With DFT (PBEsol), we obtain for Bi₂Na₃K₃(112̄0) (space group P3m1) (thickness t = 5.6 Å) a surface formation energy of 0.24 J/m².
With r²SCAN+D3(BJ), we obtain for Nb9Bi2S16 (space group Cm) (close pair) a closest separation of the Bi atom pair of 3.132 Å.
Calculations on Rh₄IrNb₅(110) (space group P4/mmm) (thickness t = 6.0 Å) with r²SCAN+D3(BJ)-ATM yield an electronic density of states near the Fermi level (within about 0.2 eV) of 0.976 states/eV per atom.
With hybrid DFT (HSE06), we obtain for PtNb₄ (space group Fmmm) an electronic density of states near the Fermi level (within about 0.2 eV) of 0.915 states/eV per atom.
Calculations on Ni₃Mo(001) (space group Pmmn) (thickness t = 4.4 Å) with OFR2 (remark: doubtful: it includes the strain energy of another functional's geometry) yield a surface formation energy of 2.29 J/m².
With TM, we obtain for a neutral interstitial H atom in NiHf₆Se₂ (space group P31m) (27 atoms per supercell) an electronic density of states near the Fermi level (within about 0.4 eV) of 0.595 states/eV per atom.
Calculations on the neutral I self-interstitial in HgAcO₆I (space group P312) (27 atoms per supercell) with BLYP yield a cell spin magnetic moment of 1 Bohr magnetons and a maximum spin magnetic moment on a single atom of 0.377 Bohr magnetons.
With DD-RSH-CAM, we obtain for FrNiBr3 (space group P63/mmc) a calculated largest energy gap near the Fermi level of 6.088 eV, a calculated gap between the highest occupied and lowest unoccupied levels of 6.088 eV and a maximum spin magnetic moment on a single atom of 1.828 Bohr magnetons.
With hybrid DFT (HSE06), we obtain for RhAsS(001) (space group P2₁3) (thickness t = 11.5 Å) an average nearest-neighbor distance of 2.297 Å, a film thickness (nucleus to nucleus) of 9.943 Å and a shortest interatomic distance of 2.228 Å.
With DFT (PBEsol), we obtain for a substitutional S impurity at the P site in Ga₄NPAs₂ (space group Pmm2) (1-in-4 replacement) a substitution energy of -0.32 eV.
Calculations on LuYO₃ (space group R3c) with SevenNet-0+D3(BJ) (machine-learned potential) yield a B0 of 148 GPa.
Calculations on a substitutional Co impurity at the Ru site (site 4 of 9) in Ir₅Ru₉ (space group P3m1) (11.1% Co doping) with rVV10 (remark: doubtful) yield a cell spin magnetic moment of 1.422 Bohr magnetons.